First-principles data

| crystal | space group | theory | result |
|---|---|---|---|
| ordered Zr0.75Ti0.25Co2 | R3m | DFT (r2SCAN) | mean atoms-in-molecules (AIM) basin volume for Zr 13.6 Å³; mean atoms-in-molecules (AIM) basin volume for Ti 10.8 Å³; mean atoms-in-molecules (AIM) basin volume for Co 14.0 Å³ |
| AgGa5Al2 | P1 | DFT (r2SCAN) | mean atoms-in-molecules (AIM) basin volume for Ag 19.6 Å³; mean atoms-in-molecules (AIM) basin volume for Ga 18.7 Å³; mean atoms-in-molecules (AIM) basin volume for Al 14.2 Å³ |
| Fr2AmB2O7 | C2/c | DFT (r2SCAN) | mean atoms-in-molecules (AIM) basin volume for Fr 39.7 Å³; mean atoms-in-molecules (AIM) basin volume for Am 14.2 Å³; mean atoms-in-molecules (AIM) basin volume for B 1.8 Å³; mean atoms-in-molecules (AIM) basin volume for O 16.9 Å³ |
| Mg4AuGa | P4/mmm | DFT (r2SCAN) | mean atoms-in-molecules (AIM) basin volume for Mg 8.1 Å³; mean atoms-in-molecules (AIM) basin volume for Au 50.5 Å³; mean atoms-in-molecules (AIM) basin volume for Ga 49.1 Å³ |
| ZrAu4Al3 | R-3m | DFT (r2SCAN) | mean atoms-in-molecules (AIM) basin volume for Zr 14.1 Å³; mean atoms-in-molecules (AIM) basin volume for Au 25.2 Å³; mean atoms-in-molecules (AIM) basin volume for Al 7.5 Å³ |
| LaPdAg4 | F-43m | DFT (r2SCAN) | mean atoms-in-molecules (AIM) basin volume for La 21.2 Å³; mean atoms-in-molecules (AIM) basin volume for Pd 23.2 Å³; mean atoms-in-molecules (AIM) basin volume for Ag 18.6 Å³ |
| Ti2RuIr | P4/mmm | DFT (r2SCAN) | mean atoms-in-molecules (AIM) basin volume for Ti 9.0 Å³; mean atoms-in-molecules (AIM) basin volume for Ru 19.4 Å³; mean atoms-in-molecules (AIM) basin volume for Ir 21.1 Å³ |
| Ti3CuAl2N | Fd-3m | DFT (r2SCAN) | mean atoms-in-molecules (AIM) basin volume for Ti 10.8 Å³; mean atoms-in-molecules (AIM) basin volume for Cu 23.6 Å³; mean atoms-in-molecules (AIM) basin volume for Al 12.4 Å³; mean atoms-in-molecules (AIM) basin volume for N 11.8 Å³ |